First-principles data

With DFT (r2SCAN), we obtain for HfV (R-3m) a formation energy from the elements of 0.03 eV/atom. With DFT (r2SCAN), we obtain for RuI3 (P-62m) a calculated direct band gap of 0.25 eV. With hybrid DFT (HSE06), we obtain for wurtzite Ge0.5Si0.5 a calculated E_gap of 0.96 eV. Measurements on Ge0.5Si0.5 (alloy, amorphous) find an optical gap of 1.43 eV (film, hydrogenated a-Si,Ge:H, about 50 at.% Ge, magnetron sputtered, Tauc plot). Calculations on YAlB4 (112) (P4/mmm) with DFT (r2SCAN) yield a γ_surf of 1.53 J/m^2. With DFT (r2SCAN), we obtain for RbBF4 (Pnma) a magnetic moment of 0.00 μB per atom. With DFT (r2SCAN), we obtain for LaY2H6 (P-62m) a volume per atom of 12.2 Å3/atom. Calculations on Ba3Ru2P4 (Pnma) with DFT (r2SCAN) yield a formation energy from the elements of -0.95 eV/atom. Calculations on SmTc2Si2 (I4/mmm) (NSP calculation) with DFT (r2SCAN) yield an incompressibility of 145 GPa. Calculations on Mn4CoGa (P42/mmc) with DFT (r2SCAN) yield a maximum local magnetic moment of 3.57 μB, a magnetic polarization J of 0.00 T, a magnitude of the spin polarization at the Fermi level of 0.00 % and an energy gain of the FM state over the most stable alternative spin configuration of -180 meV per magnetic atom. With DFT (r2SCAN), we obtain for Au2Ge (Pmma) (NSP calculation) a volume per atom of 19.5 Å3/atom. Calculations on Cu3FeRh4O9 (P-6m2) with r2SCAN+U (remark: the magnetic order is undecided) yield a maximum local magnetic moment of 3.64 μB and a magnetic polarization J of 0.00 T. With r2SCAN+U, we obtain for CuO (P3121) a maximum local magnetic moment of 0.64 μB, a magnetic polarization J of 0.00 T and an energy gain of the FM state over the most stable alternative spin configuration of -46 meV per magnetic atom. As measured, CuO (phase not stated) has an ordered moment of 0.68 μB (for Cu, very low temperature). Calculations on CuSiO (P-1) with DFT (r2SCAN) yield a D_calc of 4.38 g/cm3, a formation energy ΔE_cp relative to the most competing phases of 92 meV per atom, a crystal binding energy relative to isolated atoms of 5.25 eV/atom and a D(E_F) of 0.09 per eV per atom. With r2SCAN+U, we obtain for RbFeF4 (Pmmn) a maximum local magnetic moment of 4.02 μB, a magnetic polarization J of 0.00 T and an energy gain of the FM state over the most stable alternative spin configuration of -83 meV per magnetic atom. Calculations on Nb2Fe3Co (R-3m) with DFT (r2SCAN) yield a magnetic moment of 1.56 μB per atom. Calculations on BiSc3O6 (R-3m) with r2SCAN+rVV10 yield a formation energy from the elements of -3.00 eV/atom.